[vdW-DF2] TiSi2O6 (P-31m): heat of formation = -2.92 eV per atom
[DFT-HSE06] YbMn₂Sb₂ (P-3m1): heat of formation = -0.68 eV per atom
[DFT-PBEsol] Pt₅NiSi₃ (Amm2): heat of formation = -0.69 eV per atom
[SG4] Pb₂AuI₇ (P-1): heat of formation = -0.52 eV per atom
[DFT-PBEsol] MgZrIrGa (F-43m): heat of formation = -0.59 eV per atom
[MACE-MPA-0 (machine-learned potential)] ScSeO (Cmce): heat of formation = -2.41 eV per atom
[DFT-r2SCAN] HfNb3CN3 (Pm-3m): heat of formation = -1.27 eV per atom
[SG4] BeAgAuGeS₄ (I-4): heat of formation = -0.28 eV per atom
[DFT-r2SCAN] Ta2Ru3VN6 (P-6m2): heat of formation = -0.09 eV per atom
[DFT-PBEsol] GaAlPBi (Pmm2): heat of formation = -0.10 eV per atom
[DFT-PBEsol] BaLaCd₂Zn₂ (P-3m1): heat of formation = -0.29 eV per atom
[r²SCAN+SOC] LaZn₃ (Pmmn): heat of formation = -0.34 eV per atom
[BEEF-vdW] MoNb₂N₃ (Cm): heat of formation = -0.83 eV per atom
[PET-OMat-S (machine-learned potential)] FeB-type LaSi (Pnma): heat of formation = -0.75 eV per atom [experiment: formation enthalpy = -130 kJ/mol (298 K)]
[DFT (LDA)] TaSi₃C₄ (R3m) (remark: doubtful: it includes the strain energy of another functional's geometry): heat of formation = -0.04 eV per atom
[MACE-MPA-0 (machine-learned potential)] L11-ordered AuCu: heat of formation = 0.02 eV per atom [experiment: AuCu (AuCu I, P4/mmm): formation enthalpy = -17.9 kJ/mol (298 K)]
[DFT-HSE06] GaSn2 (C2/m) (remark: doubtful: it includes the strain energy of another functional's geometry): heat of formation = 0.17 eV per atom
[DFT-PBEsol] ordered MgP₀.₅As₁.₅ (Cmc2₁): heat of formation = -0.19 eV per atom
[DFT-r2SCAN] ZrWN (P31m): heat of formation = -0.83 eV per atom
[SevenNet-l3i5 (machine-learned potential)] KB₂AsO₆ (R-3): heat of formation = -1.93 eV per atom
[DFT (LDA)] BaAgSi₃ (I4mm): heat of formation = -0.32 eV per atom
[DFT (LDA)] Sc₂RhZn₃ (R-3m): heat of formation = -0.55 eV per atom
[PET-OMAD-S+D3(BJ) (machine-learned potential)] Li₃TaSSe₃ (R3m) (remark: doubtful: it relaxed to a cell whose proportions differ from the given one's by over 8%): heat of formation = -0.93 eV per atom
[vdW-DF-cx] Mg₂IrPtCu₄ (I4/mmm): heat of formation = -0.23 eV per atom
[rVV10] AlSiTe₃ (C2/m): heat of formation = -0.22 eV per atom
[PET-MAD-S 1.6 (machine-learned potential)] AuGaSe₂ (I-42d): heat of formation = -0.37 eV per atom
[DFT-PBEsol] AgNi₇ (P4/mmm): heat of formation = 0.10 eV per atom
[MS0] NbAuAl₂ (P4/mmm): heat of formation = -0.41 eV per atom
[HSE06+D3(BJ)] Sc₃BrCl₂I₆ (Cm): heat of formation = -1.70 eV per atom
[r²SCAN+D3(BJ)-ATM] YAlV₂O₈ (I-4): heat of formation = -2.89 eV per atom
[DFT-HSE06] WTaRuNi (Pmmm): heat of formation = -0.08 eV per atom
[DFT (LDA)] Ba2LuAsO6 (Fm-3m): heat of formation = -2.94 eV per atom